Simulation summary

| Compound | Symmetry | Functional | Hole mass (along b) [m_e] | Hole mass (along a) [m_e] | Hole mass (along c) [m_e] |
|---|---|---|---|---|---|
| orthorhombic LaSb₃O₉ | Cmcm | DFT-r2SCAN | 1.5 | 1.5 | 29 |